{"compound": "cubic cadmium zinc indium oxide CdZnIn4O8", "space_group": "F-43m", "method": "PET-OMAD-S (machine-learned potential)", "Voigt–Reuss–Hill shear modulus [GPa]": 47.43, "VRH-averaged elastic modulus E [GPa]": 128.1, "C11 [GPa]": 188.6, "C12 [GPa]": 120.3, "C44 [GPa]": 59.09, "Poisson's ratio from the Hill-averaged bulk and shear moduli": 0.351}
{"compound": "hexagonal LaRh2Zn3 intermetallic", "space_group": "P6/mmm", "system": "+2% axial strain along [1-100] at fixed cross-section", "method": "vdW-DF3-opt1", "DOS near E_F (about ±0.2 eV) [states/eV per atom]": 0.493}
{"compound": "LiNb3O8", "space_group": "Cm", "system": "at 4 GPa", "method": "r2SCAN", "remark": "without LO-TO splitting", "maximum zone-center phonon frequency (no LO-TO splitting) [1/cm]": 983}
{"compound": "Pt2In2Sn", "space_group": "P-3m1", "method": "rSCAN", "DOS near E_F (about ±0.2 eV) [states/eV per atom]": 0.302}
{"compound": "monoclinic Cd4Hg2Se2TeS3", "space_group": "C2", "method": "SevenNet-0+D3(BJ) (machine-learned potential)", "ΔE_f [eV/atom]": -0.43}
{"compound": "tetragonal MnIr2Al3 intermetallic", "space_group": "P4/mmm", "method": "PBEsol", "theoretical density [g cm⁻³]": 11.08, "mean nearest-neighbour distance [Å]": 2.554, "lattice parameter a [Å]": 2.947, "c [Å]": 8.974, "Ir-site bond length averaged over the 8 nearest neighbours [Å]": 2.582}
{"compound": "chalcopyrite MgGeP2", "system": "(100) biaxial strain, ε_∥ = +2%, ε_⊥ = 0", "method": "SevenNet-0 (machine-learned potential)", "remark": "without LO-TO splitting", "maximum zone-center phonon frequency (no LO-TO splitting) [1/cm]": 316}
{"compound": "KMg4As3", "space_group": "R-3m", "system": "on the lattice of KMg4Sb3", "method": "PBEsol+D3", "calculated band gap [eV]": 0.28}